Computed values

DD-r2SCANH predicts that a Mo-on-La substitution (Mo_La) in delafossite LaCuO2 in R-3m, no. 166 (1 out of 13) (remark: doubtful: differences from other cells or methods may come from unequal k-meshes, smearings or other settings) has a largest local magnetic moment (spin contribution) of 1.782 μB.
r2SCAN+D3(BJ) gives V2OF4 in P-1, no. 2 a largest local magnetic moment (spin contribution) of 1.597 μB.
WC gives a Sr-on-Ti substitution (Sr_Ti) in TiS2 in I41/amd, no. 141 (1 out of 8) a largest local magnetic moment (spin contribution) of 0.000 μB.
DFT (PBEsol) gives CaV2O5 in Pmmn, no. 59 (remark: not the ground state) a largest local magnetic moment (spin contribution) of 0.740 μB.
HSE06 hybrid DFT gives the (110) Hf3MnN surface in Cmcm, no. 63 (6.2 Å slab) a largest local magnetic moment (spin contribution) of 4.429 μB.
TASK predicts that a Te-on-I substitution (Te_I) (site 1 of 4) in TlAlI4 in P21/c, no. 14 (1 out of 16) (remark: doubtful: the moment doesn't fit the electron count, so bands are partly filled on this k-mesh) has a largest local magnetic moment (spin contribution) of 0.463 μB.
r2SCAN+D3(BJ) gives Mn2CoO6 in P-31m a largest local magnetic moment (spin contribution) of 2.683 μB.
r2SCAN meta-GGA predicts that the (001) surface of VOF in P41212 (6.1 Å film) has a largest local magnetic moment (spin contribution) of 1.749 μB.
TASK gives Rb4MnBr6 in R-3c a largest local magnetic moment (spin contribution) of 4.635 μB.
HSEsol gives a Re-on-Al substitution (Re_Al) (next to 1 N) in Al6C3N2 in R-3m, no. 166 (1 out of 24) (remark: doubtful: the result may have an error that comes from the set-up or the analysis) a largest local magnetic moment (spin contribution) of 0.054 μB.
HSE06 hybrid DFT gives a neutral Ga interstitial in NbGaF6 in P312 (24-atom cell) (remark: doubtful: differences from other cells or methods may come from unequal k-meshes, smearings or other settings) a largest local magnetic moment (spin contribution) of 0.279 μB.
HSEsol gives the (010) LaCrS3 surface in Pnma, no. 62 (3.8 Å slab) a largest local magnetic moment (spin contribution) of 2.859 μB.
r2SCAN meta-GGA predicts that the (11-20) FrCrSe2 surface in R-3m, no. 166 (5.8 Å slab) has a largest local magnetic moment (spin contribution) of 3.255 μB.
r2SCAN+rVV10 predicts that Cu substituting for Co (next to 6 Co, 2 Ge and 3 Si) in Co7Ge3Si in P3m1 (1 in 21) has a largest local magnetic moment (spin contribution) of 1.808 μB.
HSE06 hybrid DFT gives the (100) CsVSSe2 surface in P-1, no. 2 (10.9 Å slab) a largest local magnetic moment (spin contribution) of 1.427 μB.
r2SCAN meta-GGA predicts that NiB2SiO6 in R-3, no. 148 has a largest local magnetic moment (spin contribution) of 1.727 μB.